Computed values

Q: What does PBE0-D4//rev-vdW-DF2 give for solid Pt(C12H27O4Si)(cod)(Me) (C12H27O4Si has SMILES CC(C)(C)O[Si]([O-])(OC(C)(C)C)OC(C)(C)C) (molecular solid, space group: P21/c, formula units per primitive cell: 4) (remark: the same calculation in rev-vdW-DF2 missed its lab check on differences between like compounds)?
A: The electronic sublimation energy (no vibrational corrections) is 118.1 kJ/mol, the estimated sublimation enthalpy ΔH_sub at 298 K (static ΔE_sub − 2RT) is 113.2 kJ/mol and the DFT-D4 dispersion term in the electronic sublimation energy is 137.5 kJ/mol.

Task: estimate the ωB97X-D3(BJ) result for the transition state of the gas-phase abstraction Cu(hfac)(cod) + OH → Cu(cyclo[CH2CH2CHCHCH2CHCHCH])(hfac) + H2O (doublet path; cod: 1,5-cyclooctadiene, hfac: hexafluoroacetylacetonate).
Answer: breaking carbon–hydrogen bond distance 1.34 Å, MBO of the breaking C–H bond 0.55, r(O–H) for the bond being formed 1.30 Å and Mayer bond order (MBO) of the O–H bond being formed 0.37

Q: What does RPBE on rescaled r2SCAN geometries give for interstitial B in Ru2Al3 (space group I4/mmm) (under 1 bar each of B2H6 and H2, if no compound forms) (remark: not checked against measurements)?
A: The log10 of the boron solubility (atoms per host atom) at 100 °C is -7.2.

Task: estimate the ωB97M-V/SMD//B3LYP-D4 result for the aqueous cleavage of the In-N bond of InCl2(H2O)-NHIn(OH)2(H2O) (a cluster model of InN) by acid hydrolysis with H3O⁺ (3 further explicit waters, etchant at 1 mol/L, hydrolysis) (remark: this method missed its lab check; the change with temperature is unreliable; the metal has fewer neighbors than in many solids, so may react far more easily than its film; the metal may hold too few waters; ωB97M-V's barriers on metals are below measured ones; forms with a further bridge, which can be much lower, were left out).
Answer: largest free energy barrier at 80 °C measured from the reactants or any preceding minimum 70.7 kJ/mol, log₁₀(k_TST/s⁻¹) per bond (80 °C, [etchant] = 1 M) 2.4, largest free energy barrier at 160 °C measured from the reactants or any preceding minimum 72.5 kJ/mol and log₁₀(k_TST/s⁻¹) per bond (160 °C, [etchant] = 1 M) 4.2